Task: estimate the PET-OMat-S (machine-learned potential) result for ordered Ge0.75Si0.25 [P3m1, trigonal] (-1.5% biaxial strain in the (0001) plane).
Answer: total energy per atom referenced to zero strain 5.348 meV per atom and mean in-plane stress σ∥ (positive = tensile) -2.569 GPa

Task: estimate the PET-OMAD-S+D3(BJ) (machine-learned potential) result for 33R-SiC [R3m, rhombohedral] (+0.8% uniaxial strain along [0001]).
Answer: total energy per atom referenced to zero strain 1.090 meV per atom and uniaxial tensile stress (negative in compression) 4.206 GPa

Task: estimate the MEAM (force field) result for CsCl-type AlFe (+1% biaxial strain in the (001) plane).
Answer: total energy per atom referenced to zero strain 0.831 meV per atom and mean in-plane stress σ∥ (positive = tensile) 1.091 GPa

Task: estimate the PET-OMAD-S (machine-learned potential) result for ordered Hf0.5Zr0.5N [P-6m2, hexagonal] (+1% uniaxial strain along [1-100], other dimensions held).
Answer: total energy per atom referenced to zero strain 1.567 meV per atom and uniaxial tensile stress (negative in compression) 4.263 GPa

Q: What does rigid-ion Morse (force field) give for MgNiFe4O8 (magnesium nickel iron oxide) [R3m, rhombohedral] (+3.38% shear strain between [11-20] and [0001])?
A: The total energy per atom referenced to zero strain is 1.977 meV per atom and the shear stress τ is 1.848 GPa.

Task: estimate the PET-OMat-S (machine-learned potential) result for SnGe5N8 [R-3m] (-1% uniaxial strain along [1-100]).
Answer: total energy per atom referenced to zero strain 1.244 meV per atom and uniaxial tensile stress (negative in compression) -3.676 GPa

Q: What does MACE-MPA-0 (machine-learned potential) give for ordered Ge0.25Si0.75O2 [C2, monoclinic] (+1.6% biaxial strain in the (001) plane)?
A: The total energy per atom referenced to zero strain is 1.424 meV per atom and the mean in-plane stress σ∥ (positive = tensile) is 0.889 GPa.

Q: What does PBE give for ordered Cd0.5Zn0.5Te [P3m1, trigonal] (-1.6% biaxial strain in the (0001) plane)?
A: The total energy per atom referenced to zero strain is 4.081 meV per atom and the mean in-plane stress σ∥ (positive = tensile) is -1.263 GPa.